wurtzite-derived zinc silicon nitride, ε_[010] = +1.5%, uniaxial
functional: DFT-PBE
cell volume per atom: 10.6 Å3/atom

Ti₃Cr₃C₂N₄ [#156]
functional: DFT (LDA)
remark: doubtful
average DOS within approximately ±0.4 eV of the Fermi level: 0.701 states/eV per atom
spin polarisation in the vicinity of the Fermi level: 20.37 %
maximum local spin moment: 1.620 Bohr magnetons

Sn₂S₃Se [#156], (11-20) plane strained biaxially by +3%, remaining dimensions unchanged
functional: PBE+D3(BJ)
average nearest-neighbor distance ⟨dNN⟩: 2.617 Å
shortest Se–neighbor distance in the first coordination shell: 2.698 Å
distance from selenium to the furthest atom in its first coordination sphere: 2.727 Å

Be₃CoO₄ [#121]
functional: PET-OMat-S (machine-learned potential)
C44: 129.6 GPa
ν_VRH: 0.264
longitudinal wave velocity of the polycrystalline aggregate: 8.911 km/s
polycrystalline transverse sound velocity: 5.049 km/s
elastic Debye temperature θD: 830.5 K

VCrCSi [#160]
functional: DFT-PBEsol
formation energy per atom: -0.37 eV atom⁻¹

CuAu-ordered Ga₂PAs [#115]
functional: DFT-PBEsol
elastic Debye temperature θD: 377.4 K

In₂SbAs [#115], at a pressure of 4 GPa
functional: PET-OMat-S (machine-learned potential)
cell volume per atom: 30.5 Å3/atom

MnNBr [#187], at a pressure of 2 GPa
functional: r2SCANh
remark: not the ground state
magnetic moment: 1.33 μB per atom